{"compound": "trigonal Sr5TaSb3O15", "space_group": "P3m1, no. 156", "method": "LAK", "remark": "doubtful: it includes the strain energy of another functional's geometry", "energy of mixing from Sr5Ta4O15 and Sr5Sb4O15 in the P-3m1 structure [meV/atom]": -2.553}